Simulation summary

* AgMgRhH₆ in F-43m: MACE-MPA-0 (machine-learned potential) polycrystalline longitudinal elastic wave velocity vl 4.267 km s⁻¹, polycrystalline transverse sound velocity 1.844 km s⁻¹, θD from elastic constants 302.6 K
* 3C-AlN: GGA-PBEsol polycrystalline longitudinal elastic wave velocity vl 10.56 km s⁻¹, polycrystalline transverse sound velocity 6.072 km s⁻¹, θD from elastic constants 917.2 K; vs experimental value: AlN (P63mc): longitudinal speed of sound 11 km/s, transverse speed of sound 6.27 km/s (ceramic, hot pressed, 1% porosity); AlN (wurtzite, P63mc): Debye temperature 962 K (for T < 300 K)
* MgPt₆Zn in Fm-3m: SG4 polycrystalline longitudinal elastic wave velocity vl 4.492 km s⁻¹, polycrystalline transverse sound velocity 2.296 km s⁻¹, θD from elastic constants 312.7 K
* AlNbO₄ in F-43m: PET-OMAD-S (machine-learned potential) polycrystalline longitudinal elastic wave velocity vl 7.465 km s⁻¹, polycrystalline transverse sound velocity 2.979 km s⁻¹, θD from elastic constants 349.7 K
* LaAg₃In₂ in Cmmm: GGA-PBEsol polycrystalline longitudinal elastic wave velocity vl 3.916 km s⁻¹, polycrystalline transverse sound velocity 2.090 km s⁻¹, θD from elastic constants 248.3 K
* Mg2HgSn in Fm-3m: PET-MAD-S 1.6 (machine-learned potential) polycrystalline longitudinal elastic wave velocity vl 2.745 km s⁻¹, polycrystalline transverse sound velocity 0.536 km s⁻¹, θD from elastic constants 65.13 K
* YRhNi in Imma: GGA-PBEsol polycrystalline longitudinal elastic wave velocity vl 5.116 km s⁻¹, polycrystalline transverse sound velocity 2.537 km s⁻¹, θD from elastic constants 336.8 K
* CsRbK₂BeAs₂ in R3m: GGA-PBEsol polycrystalline longitudinal elastic wave velocity vl 2.802 km s⁻¹, polycrystalline transverse sound velocity 1.371 km s⁻¹, θD from elastic constants 137.8 K